DFT results

Compound & Space group & Method & Remark & Electron effective mass m* [m_e] \\
\hline
CsKSe & #129 & DFT-LDA & - & 0.25 \\
CdAl$_4$As$_4$S & #160 & r²SCAN & - & 0.34 \\
Al2Se5 & C2/m & optB88-vdW & - & 0.26 \\
Zn$_3$GaAlO$_6$ & #160 & HSE & - & 0.29 \\
Be$_3$ZnSeTe$_3$ & #6 & HSE03 & - & 0.30 \\
Ba2Bi2O2Te3 & C2/m & GGA-PBEsol & doubtful & 0.24 \\
BaScSiF & #129 & GGA-PBEsol & - & 2.32 \\
Li2AlO2F & P-3m1 & TASK & - & 0.60 \\
BeCd$_2$Zn$_5$S$_8$ & #160 & r²SCAN & - & 0.22 \\
Ca$_3$SeSiC$_2$ & #65 & optB86b-vdW & - & 0.28 \\
Cd$_5$S$_2$Te$_3$ & #44 & optB88-vdW & doubtful: the gap is so narrow that the bands may be inverted & 0.06 \\
NiC$_2$N$_2$Se$_2$ & #12 & r2SCAN+rVV10 & doubtful & 1.14 \\